First-principles data

We ran PET-OMat-S (machine-learned potential) on Sr3HfZr2O9 in #123 (+2% [001] uniaxial strain) and found that its cell volume per atom is 14.6 Å³ per atom.